DFT results

Ge2Si in P3m1, +1.5% uniaxial strain along [11-20] by GGA-PBEsol -> theoretical bandgap energy 0.18 eV